According to r2SCAN, a Co3In gate on amorphous ZrO2 (remark: a learned potential made the glass; this method failed a lab check: effective work function on HfO₂) has an effective gate work function φm,eff of 4.106 eV.
According to r2SCAN, Ir3Zr on amorphous ZrO2 (remark: a learned potential made the glass; this method failed a lab check: effective work function on HfO₂) has an effective gate work function φm,eff of 4.372 eV.
At the r2SCAN level, a HfY gate on amorphous Al2O3 (remark: a learned potential made the glass; this method failed a lab check: effective work function on HfO₂) shows an effective gate work function φm,eff of 3.419 eV.
At the r2SCAN level, crystalline Zr3TaN4 on amorphous ZrO2 with 2 O/nm² between them (remark: a learned potential made the glass; this method failed its lab check) shows an effective gate work function φm,eff of 3.725 eV.
According to r2SCAN, TiZr on amorphous ZrO2 (remark: a learned potential made the glass; this method failed a lab check: effective work function on HfO₂) has an effective gate work function φm,eff of 3.713 eV.
According to r2SCAN, Co3Ni on amorphous SiO2 (remark: a learned potential made the glass) has an effective gate work function φm,eff of 4.193 eV, a work function of the separated electrode of 4.462 eV and a work of adhesion Wad for rigid separation of 0.792 J/m².
At the r2SCAN level, MnZr on amorphous Al2O3 (remark: a learned potential made the glass; this method failed a lab check: effective work function on HfO₂) shows an effective gate work function φm,eff of 3.605 eV.
According to r2SCAN, a largely disordered Zr3Tl gate on amorphous HfO2, interfacial oxygen 7 nm⁻² (remark: a learned potential made the glass; this method failed its lab check) has an effective gate work function φm,eff of 3.481 eV.
According to r2SCAN, a crystalline WZr gate on amorphous Al2O3, interfacial oxygen 2 nm⁻² (remark: a learned potential made the glass; this method failed its lab check) has an effective gate work function φm,eff of 4.017 eV.
According to r2SCAN, a crystalline Pt3Sc gate on amorphous HfO2, interfacial oxygen 7 nm⁻² (remark: a learned potential made the glass; this method failed its lab check) has an effective gate work function φm,eff of 5.508 eV.
According to r2SCAN, a crystalline TaWC2 gate on amorphous ZrO2, interfacial oxygen 4.5 nm⁻² (remark: a learned potential made the glass; this method failed its lab check) has an effective gate work function φm,eff of 5.179 eV.
According to r2SCAN, largely disordered Al3Ru on amorphous Al2O3 with 2 O/nm² between them (remark: a learned potential made the glass; this method failed its lab check) has an effective gate work function φm,eff of 3.768 eV.